DFT results

| Formula | System | Method | Remark | Shortest bond length Co-Co [Å] | Longest bond length Co-Co [Å] | Bond length Co-Cl (to the adsorbate) [Å] |
|---|---|---|---|---|---|---|
| pristine Co(0001) | surface Co atom (bonded to 9 Co, and to Cl of the adsorbate; 0.1 Å above the adsorbate-free surface's top heavy atom; one of 6 alike) beside reacted BCl3 (split into BCl (on Co) and 2 × Cl (on Co)), areal coverage of 1.19 per square nanometer | r2SCAN+rVV10 | other products may be lower | 2.41 | 2.55 | 2.33 |